According to r2SCAN + spin-orbit coupling + Boltzmann transport with a constant mean free path, AuTlSb in Pna21 (r2SCAN structure, axes c < a < b) (remark: not checked against measurements; without dispersion, so weakly bound layers or chains may lie too far apart) has a transverse orbital magnetoresistance Δρ/ρ (averaged over three axes, with field times mean free path at 100 T nm) of 4.0 %, a transverse orbital magnetoresistance Δρ/ρ (averaged over three axes, with field times mean free path at 1000 T nm) of 110 %, a longitudinal orbital magnetoresistance Δρ/ρ (averaged over three axes, with field times mean free path at 100 T nm) of 1.1 % and a longitudinal orbital magnetoresistance Δρ/ρ (averaged over three axes, with field times mean free path at 1000 T nm) of 9.6 %.
At the r2SCAN + spin-orbit coupling + Boltzmann transport with a constant mean free path level, MgCu4In in F-43m, No. 216 (DFT-r2SCAN optimised crystal structure) (remark: not checked against measurements) shows a transverse orbital magnetoresistance Δρ/ρ (averaged over three axes, with field times mean free path at 100 T nm) of 1.6 %, a transverse orbital magnetoresistance Δρ/ρ (averaged over three axes, with field times mean free path at 1000 T nm) of 45 %, a longitudinal orbital magnetoresistance Δρ/ρ (averaged over three axes, with field times mean free path at 100 T nm) of 0.89 % and a longitudinal orbital magnetoresistance Δρ/ρ (averaged over three axes, with field times mean free path at 1000 T nm) of 22 %.
At the r2SCAN + Boltzmann transport with a constant mean free path level, Y3Ni6Ga2 in Im-3m, No. 229 (DFT-r2SCAN optimised crystal structure) (remark: not checked against measurements) shows a transverse orbital magnetoresistance Δρ/ρ (averaged over three axes, with field times mean free path at 100 T nm) of 4.7 %, a transverse orbital magnetoresistance Δρ/ρ (averaged over three axes, with field times mean free path at 1000 T nm) of 96 %, a longitudinal orbital magnetoresistance Δρ/ρ (averaged over three axes, with field times mean free path at 100 T nm) of 2.5 % and a longitudinal orbital magnetoresistance Δρ/ρ (averaged over three axes, with field times mean free path at 1000 T nm) of 31 %.
According to PBEsol + Boltzmann transport with a constant mean free path, IrSn4 in I41/acd, No. 142 (DFT-r2SCAN optimised crystal structure) (remark: not checked against measurements) has a transverse orbital magnetoresistance Δρ/ρ (averaged over three axes, with field times mean free path at 100 T nm) of 5.7 %, a transverse orbital magnetoresistance Δρ/ρ (averaged over three axes, with field times mean free path at 1000 T nm) of 91 %, a longitudinal orbital magnetoresistance Δρ/ρ (averaged over three axes, with field times mean free path at 100 T nm) of 2.7 % and a longitudinal orbital magnetoresistance Δρ/ρ (averaged over three axes, with field times mean free path at 1000 T nm) of 33 %.